Calculated properties

1. α-cristobalite SiO2(101) with 4.9 single silanols per nm², band of the rock of CH3 bonded to C (mixed with the rock of CH2 bonded to C and O; the highest in wavenumber of 3 such; one mode per cell) at the reacting site after the step O-H* + SiMe3(OEt) → O-SiMe2(OEt)* + CH4, 1.6 nm² cell: DFT (PBEsol) (remark: such values missed their lab check in r2SCAN+rVV10; the product may have lower forms) vibrational frequency in the harmonic approximation 1124 1/cm